Ga5As3Se3 (Pmm2), Te_As (site 1 of 2), 1 in 12 / vdW-DF3-opt2 (remark: doubtful: it includes the strain energy of another functional's geometry) / substitution energy 0.97 eV
WIrRh2 (Amm2), Nb_W (site 2 of 2), 1 in 8 / r2SCAN+SOC / substitution energy -1.30 eV
Sn2SbTe4 (Fdd2) / SevenNet-0 (machine-learned potential) / formation energy per atom -0.20 eV per atom
MgIn2 (Cm), (010) surface, 10.0 Å film / WC (remark: doubtful: it includes the strain energy of another functional's geometry) / surface formation energy 0.62 J/m2
Co2Sb3 (R-3c), (10-11) surface, 7.9 Å film / HSE06 / WF 4.68 eV
SrAuZn2Sn (I4mm), V_Au^0, 25-atom cell / r2SCAN / mean outward relaxation of the nearest neighbours around the defect -0.539 Å / largest displacement of a host atom 2.277 Å
Pt2Cu (Cmcm), (001) surface, 5.8 Å film / HSE06 / WF 5.36 eV
La2WO6 (P21/c), Cl_O (site 2 of 3), 8.33% Cl / PBEsol / total spin magnetic moment of the cell 1 μB
ZrNiSi2 (Cmcm), (001) surface, 7.6 Å film / SevenNet-l3i5 (machine-learned potential) / surface formation energy 1.34 J/m2
La2Au4Ga3Si (P-4m2), neutral N interstitial, 30-atom cell / r2SCAN / largest displacement of a host atom 0.368 Å
Hf3Te2 (I4/mmm) / mBEEF / average DOS within approximately ±0.4 eV of the Fermi level 0.584 states/eV per atom
ordered Cd0.25Hg0.25Zn0.5Te (P-4m2) / PBEsol / calculated width of the largest electronic gap close to EF 0.433 eV / calculated energy gap between occupied and unoccupied states 0.433 eV
ordered ScTe0.5Se0.5 (P63/mmc), (11-20) surface, 7.8 Å film / HSE06 (remark: doubtful: it includes the strain energy of another functional's geometry) / surface formation energy 0.84 J/m2
Pt5NiAs (Pmmm), Sb_As, 1 in 4 / PBEsol / unit-cell parameter a 3.840 Å / lattice parameter b 3.853 Å / lattice parameter c 7.320 Å / mean distance between the dopant and its 8 nearest neighbours 2.636 Å / ΔV_atom/V_atom 1.867 %
Ti2GaN (R3m), (11-20) surface, 5.9 Å film / HSE06 / calculated Eg 0.00 eV
WTiMo2S8 (P3m1), Nb_Mo (site 1 of 2), 1 in 6 / r2SCAN (remark: doubtful: it includes the strain energy of another functional's geometry) / substitution energy -0.66 eV
ordered InTe0.5Se0.25S0.25 (R3m), Bi_Te (site 1 of 2), 1 in 8 / r2SCAN+D3(BJ) / substitution energy 1.54 eV
Ti3C2Si (P63/mmc), Pb substituting for Si, 1 in 8 / r2SCAN / average DOS within approximately ±0.4 eV of the Fermi level 0.304 states/eV per atom
GdSI (Pmmn), two-dimensional (2D) nanosheet, 1 layer / rVV10 / net spin moment 2.33 μ_B/atom
Sc2InS (R-3m), (11-20) surface, 7.1 Å film / HSE06 / average DOS within approximately ±0.2 eV of the Fermi level 0.504 states/eV per atom
Hf6NbC7 (R-3m), V_C^0 (site 3 of 4), 42-atom cell / OFR2 / average DOS within approximately ±0.4 eV of the Fermi level 0.201 states/eV per atom
ScInGaN3 (P3m1), V_Ga^0 (site 2 of 2), 36-atom cell / r2SCAN+D3(BJ) / total spin magnetic moment of the cell 3 μB / largest local spin magnetic moment μ_spin 0.720 μB
Y5HfP6 (C2/m) / HSE03 / average DOS within approximately ±0.4 eV of the Fermi level 0.156 states/eV per atom
SRO (SrRuO3) (C2221) / HSE06 (remark: doubtful: the cells may differ in a second way, such as a distortion that only some of them made, so their differences needn't come from the stated change) / average DOS within approximately ±0.4 eV of the Fermi level 0.203 states/eV per atom